Within DFT-r2SCAN, a Ca2Ge3O8(110) slab [C2/m, monoclinic] (film 5.1 angstroms in thickness) is found to have an ionisation energy of 7.24 eV.
a BaO3(010) slab [Aea2, orthorhombic] (film 3.6 angstroms in thickness) was studied in DFT-HSE06, where its ionisation energy equals 5.11 eV.
Within DFT-r2SCAN, an alpha-copper(I) tetrabromoaluminate(101) slab (film 10.0 angstroms in thickness) is found to have an ionisation energy of 5.82 eV.
Within DFT-HSE06, the (11-20) surface of InAl3Sb4 [R3m] (6.6 Å film) is found to have an ionisation energy of 5.22 eV.
The (010) surface of Mg2ZnO3 [Cmmm] (6.4 Å film) was studied in N12-SX, where its ionisation energy equals 4.95 eV.
a LiHTe(110) slab [Pmc21, orthorhombic] (film 7.4 angstroms in thickness) was studied in DFT-HSE06, where its ionisation energy equals 5.69 eV.
An isolated sheet of InSiTe3 was studied in DFT-PBEsol, where its ionisation energy equals 5.23 eV.
a Cs2ZnSnTe4(100) slab [I-42m, tetragonal] (film 9.0 angstroms in thickness) was studied in DFT-r2SCAN, where its ionisation energy equals 5.37 eV.